Simulation summary

Calculations on Tl2Sn2S5 (C2/c) with r2SCAN+rVV10 yield a volumetric mass density of 5.73 g/cm^3, an energy relative to the most stable decomposition products of 10 meV per atom and a cohesive energy of 3.51 eV per atom. Measurements on it find a density of 5.73 g/cm³ (monoclinic, calculated from X-ray cell).
With hybrid DFT (HSE06), we obtain for tetragonal CuAg2SbS4 (I-42m) a calculated direct gap Eg^dir of 0.96 eV, a calculated band gap including spin-orbit coupling of 0.94 eV, a volumetric mass density of 4.82 g/cm^3 and an energy relative to the most stable decomposition products of 25 meV per atom.
Calculations on Mg2FeF6 (P42/mnm) (temperature: 300, mass of: Mg, mass: 58.7) with Boltzmann equation in r2SCAN+U, with Mg's mass set to 58.7 (remark: without scattering by spins) yield a r2SCAN+U phonon thermal conductivity in the b direction at 300 K from the Boltzmann transport equation with one element's atomic mass changed of 9.61 W/m-K and a c-axis lattice thermal conductivity at 300 K from the Boltzmann transport equation in r2SCAN+U with the atomic mass of one element modified of 12.12 W/m-K.
With r2SCAN+U, we obtain for tetragonal AuFeO2 (P42/mcm) a heat of formation of -0.86 eV per atom.